Calculated properties

We ran DFT (r2SCAN) on wurtzite-type AlN with calcium substituted on 16.7% and titanium on 16.7% of the cation sites (stress-free, Al₃₂Ca₈Ti₈N₄₈ SQS supercell, one configuration) and found that its √(C_33^D/ρ) is 8.84 km s⁻¹.

We ran DFT (PBEsol) on w-Al₀.₆₇Sc₀.₃₃N:B with B at 16.7% of cation sites ((0001) epitaxial film, -1% biaxial strain, alloy modeled by one Al₂₄Sc₁₆B₈N₄₈ SQS) (remark: not checked against measurements) and found that its √(C_33^D/ρ) is 8.38 km s⁻¹.

When w-Al₀.₆₇Sc₀.₃₃N:Ga with Ga at 33.3% of cation sites (stress-free, Sc₁₆Al₁₆Ga₁₆N₄₈ SQS supercell, one configuration) is calculated with DFT (PBEsol), the √(C_33^D/ρ) is 7.57 km s⁻¹.

When wurtzite ZnO with S on 2.08% of the anion sites (stress-free, Zn48O47S cell) is calculated with DFT-LDA (remark: not checked against measurements), the √(C_33^D/ρ) is 6.56 km s⁻¹.

We ran DFT (PBEsol) on wurtzite AlN with La on 8.33% of the cation sites, with the dopants confined to every second basal plane (stress-free, Al44La4N48 cell) and found that its √(C_33^D/ρ) is 9.70 km s⁻¹.

We ran DFT (PBEsol) on w-GaN:Gd with Gd at 8.33% of cation sites ((0001) epitaxial film, -2% biaxial strain, alloy modeled by one Ga₄₄Gd₄N₄₈ SQS) (remark: not checked against measurements) and found that its √(C_33^D/ρ) is 7.37 km s⁻¹.

We ran DFT (PBEsol) on w-AlN:Er with Er at 25% of cation sites (stress-free, Al₃₆Er₁₂N₄₈ SQS supercell, one configuration) and found that its √(C_33^D/ρ) is 7.25 km s⁻¹.

When wurtzite GaN with Mg on 8.33% of the cation sites and Ta on 4.17% of the cation sites (stress-free, one quasi-random Ga42Mg4Ta2N48 cell) is calculated with DFT (PBEsol) (remark: not checked against measurements), the √(C_33^D/ρ) is 7.52 km s⁻¹.

When wurtzite AlN alloyed with Mg at 2.08% of the metal sites and O at 2.08% of the non-metal sites (stress-free, Al₄₇MgN₄₇O SQS supercell, one configuration) is calculated with DFT (PBEsol), the √(C_33^D/ρ) is 10.74 km s⁻¹.

We ran DFT-LDA on w-GaN:B with B at 16.7% of cation sites ((0001) epitaxial film, +2% biaxial strain, alloy modeled by one Ga₄₀B₈N₄₈ SQS) (remark: not checked against measurements) and found that its √(C_33^D/ρ) is 8.46 km s⁻¹.

When w-AlN:Lu with Lu at 16.7% of cation sites ((0001) epitaxial film, 0% biaxial strain, alloy modeled by one Al₄₀Lu₈N₄₈ SQS) is calculated with DFT (r2SCAN) (remark: not checked against measurements), the √(C_33^D/ρ) is 8.20 km s⁻¹.

We ran DFT (r2SCAN) on wurtzite-type AlN with beryllium substituted on 8.33% and zirconium on 8.33% of the cation sites (stress-free, Al₄₀Be₄Zr₄N₄₈ SQS supercell, one configuration) and found that its √(C_33^D/ρ) is 9.78 km s⁻¹.

We ran hybrid DFT (HSE06) on Mg/Zr co-substituted wurtzite-type AlN with cation fractions x_Mg = 12.5% and x_Zr = 12.5% and the dopants successively filling adjacent cation planes normal to [0001] (variable-cell relaxation to zero stress, Al₃₆Mg₆Zr₆N₄₈ supercell) and found that its √(C_33^D/ρ) is 9.63 km s⁻¹.

When w-Ga₀.₇₅Sc₀.₂₅N:Al with Al at 50% of cation sites (stress-free, Al₂₄Sc₁₂Ga₁₂N₄₈ SQS supercell, one configuration) is calculated with hybrid DFT (HSE06) (remark: not checked against measurements), the √(C_33^D/ρ) is 8.53 km s⁻¹.

We ran DFT (PBEsol) on germanium-doped wurtzite Al₀.₇₅Sc₀.₂₅N (12.5% of the cation sites) with 4.17% compensating cation vacancies (stress-free, Al₂₈Sc₁₂Ge₆N₄₈ SQS supercell, one configuration) and found that its √(C_33^D/ρ) is 8.33 km s⁻¹.

When wurtzite Al0.67Sc0.33N with Ca on 8.33% of the cation sites and O on 8.33% of the anion sites (stress-free, one quasi-random Al28Sc16Ca4N44O4 cell) is calculated with r²SCAN+rVV10, the √(C_33^D/ρ) is 8.60 km s⁻¹.

When cerium-doped wurtzite Zn₀.₆₇Mg₀.₃₃O (2.08% of the cation sites) with 2.08% compensating cation vacancies (stress-free, Zn₃₀Mg₁₆CeO₄₈ SQS supercell, one configuration) is calculated with r²SCAN+rVV10 (remark: not checked against measurements), the √(C_33^D/ρ) is 6.69 km s⁻¹.

We ran DFT (PBEsol) on wurtzite Ga0.75Sc0.25N with B on 2.08% of the cation sites (stress-free, one quasi-random Ga35Sc12BN48 cell) (remark: not checked against measurements) and found that its √(C_33^D/ρ) is 7.17 km s⁻¹.

We ran DFT-LDA on w-AlN:Nd with Nd at 33.3% of cation sites (stress-free, Al₃₂Nd₁₆N₄₈ SQS supercell, one configuration) and found that its √(C_33^D/ρ) is 6.99 km s⁻¹.

When wurtzite-type GaN with beryllium substituted on 8.33% and germanium on 8.33% of the cation sites (stress-free, Ga₄₀Be₄Ge₄N₄₈ SQS supercell, one configuration) is calculated with DFT-LDA (remark: not checked against measurements), the √(C_33^D/ρ) is 8.19 km s⁻¹.

When wurtzite-type ZnO with lithium substituted on 16.7% and yttrium on 16.7% of the cation sites (stress-free, Zn₃₂Li₈Y₈O₄₈ SQS supercell, one configuration) is calculated with DFT-LDA (remark: not checked against measurements), the √(C_33^D/ρ) is 5.95 km s⁻¹.

When wurtzite GaN with Ca on 25% of the cation sites and Ta on 12.5% of the cation sites (stress-free, one quasi-random Ga30Ca12Ta6N48 cell) is calculated with DFT (r2SCAN) (remark: not checked against measurements), the √(C_33^D/ρ) is 5.20 km s⁻¹.

We ran DFT-LDA on wurtzite-type AlN with calcium substituted on 8.33% and tin on 8.33% of the cation sites (stress-free, Al₄₀Ca₄Sn₄N₄₈ SQS supercell, one configuration) and found that its √(C_33^D/ρ) is 9.44 km s⁻¹.

We ran DFT-LDA on wurtzite-type Al₀.₇₅Sc₀.₂₅N with calcium substituted on 2.08% and silicon on 2.08% of the cation sites (stress-free, Al₃₄Sc₁₂SiCaN₄₈ SQS supercell, one configuration) and found that its √(C_33^D/ρ) is 9.10 km s⁻¹.